First-principles data

Within r2SCAN, orthorhombic BaAuSF [#67] is found to have a hole mass (along b) of 0.28 m_e and a hole mass (along a) of 0.31 m_e. monoclinic Tl2V8O21 [#12] was studied in r2SCAN, where its field gradient Vzz (Tl) equals 5.57 ×10²¹ V/m² and its field gradient's asymmetry (Tl) equals 0.80. tetragonal Mg2ZnAsN [#123] was studied in r2SCAN, where its formation energy equals -0.59 eV per atom. trigonal CuNb2Te4 [#156] was studied in r2SCAN+rVV10, where its resistivity times mean free path along worst axis equals 213 ×10⁻¹⁶ Ω m². RbPtOsO6 [Imma] was studied in r2SCAN, where its electrons per atom (filled shells, O 2p) equals 4.8 and its band centre from the Fermi level (filled shells, O 2p) equals -3.94 eV. orthorhombic CrFe2Rh3 [#65] was studied in r2SCAN, where its plasma frequency equals 2.68 eV, its rms Fermi velocity equals 2.25 ×10⁵ m/s, its resistivity times mean free path equals 18.4 ×10⁻¹⁶ Ω m², its lowest plasma frequency equals 2.51 eV, its highest plasma frequency equals 2.86 eV and its resistivity times mean free path along best axis equals 16.5 ×10⁻¹⁶ Ω m². rhombohedral Sc4CuAu2Zn [#166] was studied in r2SCAN, where its volume equals 18.6 Å³ per atom. Within r2SCAN+rVV10 shifted to the HSE06 gap, Cd(NO3)2·4H2O [Fdd2] is found to have an onset of direct absorption at 1 per μm of 5.76 eV, a computed onset above band gap of 0.07 eV, an onset of direct absorption at 10 per μm of 6.78 eV, a direct absorption at 589 nm of 0.00 per μm and an efficiency of an ideal solar cell 0.5 μm thick by direct absorption of 0.0 %.